| Crystal | Space group | Functional | DOS at the Fermi level [per eV per atom] |
|---|---|---|---|
| SrIrIn3 | Pnma | DFT (r2SCAN) | 0.52 |
| Y2Cu5Zn12 | R-3m | DFT (r2SCAN) | 0.36 |